DFT results

[r2SCAN+U] Mg2VO3 (I4/mmm, tetragonal), temperature: 300 (remark: without scattering by spins): largest principal value of the r2SCAN+U BTE lattice thermal conductivity tensor at room temperature = 40.54 W m⁻¹ K⁻¹, r2SCAN+U BTE mean phonon thermal conductivity at room temperature neglecting phonon-isotope scattering = 36.27 W m⁻¹ K⁻¹, κph,a (300 K, r2SCAN+U BTE) = 40.54 W m⁻¹ K⁻¹, lattice thermal conductivity along the b axis at room temperature (BTE, r2SCAN+U) = 40.54 W m⁻¹ K⁻¹, κL along c at room temperature (r2SCAN+U, phonon BTE) = 23.11 W m⁻¹ K⁻¹